With HSE06, we obtain for the (100) surface of In3Al2AsSb4 [C2] (5.0 Å film) a mean distance to the closest neighbouring atom of 2.690 Å, a slab thickness d between the centres of the outermost atoms of 5.530 Å and a shortest interatomic distance of 2.471 Å.
Calculations on rhombohedral LiCa₃SbO₆ [No. 167] with r2SCAN yield a unit-cell parameter a of 9.387 Å and a unit-cell parameter c of 10.82 Å.
With PBEsol, we obtain for the rhombohedral NaYTl₂Cl₆(112̄0) surface [No. 148] (7.5 Å thick film) a specific surface energy of 0.24 J m-2.
With PBEsol, we obtain for Mg2Hg2Zn3S7 [Cm] a volume per atom of 21.8 Å^3/atom.
Calculations on the orthorhombic ZnTiO₃(010) surface [No. 36] (20.5 Å thick film) with PBEsol+U yield an ionization energy of 6.38 eV.
Calculations on the hexagonal CePdP(112̄0) surface [No. 194] (6.2 Å thick film) with PBEsol yield a magnetic moment per atom of 0.26 Bohr magnetons per atom.
With SG4, we obtain for a neutral Ga vacancy (site 3 of 3) in tetragonal Y₂PtGa₈ [No. 123] (simulation box of 33 atoms) a density of states within about 0.4 eV of the Fermi energy of 0.348 states/eV per atom.
Calculations on the orthorhombic MgInBr₃(001) surface [No. 62] (22.7 Å thick film) with r2SCAN yield a specific surface energy of 0.08 J m-2.
With r2SCAN+D3(BJ), we obtain for a Ga-on-Si substitution (site 1 of 2) in orthorhombic SiAs₂ (1 of 16 replaced) an energy of substitution of 0.33 eV.
Calculations on LaScPd6 [P4/mmm] with HSE06 yield a density of states within about 0.4 eV of the Fermi energy of 0.239 states/eV per atom.
With r2SCAN, we obtain for orthorhombic NbWRu₂O₈ [No. 47] a density of states within about 0.4 eV of the Fermi energy of 0.559 states/eV per atom.
Calculations on a neutral Si vacancy in hexagonal Ni₅Si₃ [No. 193] (simulation box of 32 atoms) with PBEsol (remark: doubtful: the average over energy may be far from the value at the Fermi level itself, and can even change the other way) yield a density of states within about 0.4 eV of the Fermi energy of 0.403 states/eV per atom.